Computed values

crystal & symmetry & method & result \\
\hline
SrNb5O8 & P4/m & r2SCAN & 1D u_rms(Sr) at 298 K 0.131 Å; 1D u_rms(Nb) at 298 K 0.055 Å; 1D u_rms(O) at 298 K 0.074 Å \\
CuZn(OH)3Cl & P21/m & r²SCAN+rVV10 & 1D u_rms(Cu) at 298 K 0.101 Å; 1D u_rms(Zn) at 298 K 0.106 Å; 1D u_rms(O) at 298 K 0.103 Å; 1D u_rms(H) at 298 K 0.170 Å; 1D u_rms(Cl) at 298 K 0.126 Å \\
γ-MnS & P63mc & r2SCAN & 1D u_rms(Mn) at 298 K 0.131 Å; 1D u_rms(S) at 298 K 0.124 Å \\
K3TaS4 & Pnma & r²SCAN+rVV10 & 1D u_rms(K) at 298 K 0.173 Å; 1D u_rms(Ta) at 298 K 0.120 Å; 1D u_rms(S) at 298 K 0.158 Å \\